Calculated properties

BaCa3Ir (R-3m), K substituting for Ba, 1 in 7 by r²SCAN -> ΔE<sub>sub</sub> 0.27 eV
SnPd<sub>2</sub>Ca(100) surface (Pna2<sub>1</sub>, #33), 7.5-Å-thick slab by r²SCAN -> mean NN distance 2.711 Å, slab thickness d between the centres of the outermost atoms 6.420 Å, shortest nearest-neighbor distance 2.597 Å
CoAl5 (P-3m1), (10-10) surface, 4.9 Å film by HSE (remark: doubtful: it includes the strain energy of another functional's geometry) -> surface formation energy 1.06 J/m²
HfNb7Al2C6 (P3m1) by HSE -> N(E) within ~0.4 eV of E<sub>F</sub> 0.197 states/eV per atom
W<sub>2</sub>Nb<sub>5</sub> (I4/mmm, #139), neutral niobium monovacancy (site 2 of 3), supercell of 35 atoms by r²SCAN -> N(E) within ~0.4 eV of E<sub>F</sub> 0.997 states/eV per atom
Sn<sub>5</sub>Se<sub>6</sub> (C2/m, #12) by LDA -> E<sub>form</sub> -0.41 eV/atom
SnCd<sub>3</sub>S<sub>2</sub>TeSe (Pmm2, #25) by vdW-DF-C09 -> calculated electronic band gap 0.00 eV
Se<sub>18</sub>S<sub>8</sub>I (C2, #5), intermediate defect pair by r2SCAN+rVV10 (remark: doubtful: it includes the strain energy of another functional's geometry) -> pair binding energy (negative = bound) -0.308 eV
Cu<sub>2</sub>AgPd<sub>3</sub> (P4/mmm, #123), neutral palladium monovacancy (8-fold site), 24-atom host supercell, chemical potentials taken from the elemental phases by HSE (remark: doubtful: it includes the strain energy of another functional's geometry) -> E<sub>form</sub> 1.28 eV
InGaP2 (R-3m), neutral In vacancy, 32-atom cell, from the pure elements by r2SCAN+D3(BJ) -> E<sub>form</sub> 2.65 eV
Hg<sub>3</sub>Cd<sub>2</sub>Te<sub>5</sub>(100) surface (Imm2, #44), 9.2-Å-thick slab by r²SCAN -> surface formation energy 0.19 J/m²
Ti<sub>2</sub>CPb (C2/m, #12) by HSE12s -> V/N 15.4 A^3/atom